With GGA-PBEsol, we obtain for Cd_Li in LiAgIn2Te4 (No. 82) (1 out of 4) a substitution energy of 1.67 eV.

With GGA-PBEsol, we obtain for Sb_Mg (site 1 of 3) in Mg3PAs (No. 6) (1 out of 18) a substitution energy of 3.00 eV.

With PET-OMat-S (machine-learned potential), we obtain for W_Ta in TaNb3N4 (No. 187) (1 out of 4) a substitution energy of 1.59 eV.

Calculations on Pt_Ni in CoPdNiSi6 (No. 156) (1 out of 4) with r²SCAN yield a substitution energy of -0.22 eV.

With MACE-MPA-0 (machine-learned potential), we obtain for P_S in PtSSe (No. 164) (1 out of 8) (remark: doubtful: it includes the strain energy of another functional's geometry) a substitution energy of 0.36 eV.

With MACE-MPA-0 (machine-learned potential), we obtain for Sn_Sb in half-Heusler NbCoSb (No. 216) (1 out of 8) a substitution energy of -0.19 eV.

With rSCAN, we obtain for Ta_Nb in NbSi2 (No. 151) (1 out of 9) (remark: doubtful: it includes the strain energy of another functional's geometry) a substitution energy of 0.25 eV.

With MACE-MPA-0 (machine-learned potential), we obtain for I substituting for Se in Tl3VSe4 (I-43m) (1 in 16) a substitution energy of -0.06 eV.

Calculations on Zn_Al in In2AlAsSb2 (No. 44) (in-plane biaxial strain of -4.5%, (001)-oriented ({001} in the tetragonal setting), 1 of 5 sites doped) with PET-OMAD-S (machine-learned potential) yield a substitution energy of 0.41 eV.

With revTPSS, we obtain for Sn_B (site 2 of 3) in GaB3As3Sb (No. 25) (1 out of 12) (remark: doubtful: it includes the strain energy of another functional's geometry) a substitution energy of 1.20 eV.

With GGA-PBE, we obtain for P substituting for Se in a sheet of TaSe2 (1 in 24) a substitution energy of 1.34 eV.

Calculations on Ge_P in zinc-blende GaP (1 out of 16) with PBEsol+D3(BJ) (remark: doubtful: it includes the strain energy of another functional's geometry) yield a substitution energy of 1.53 eV.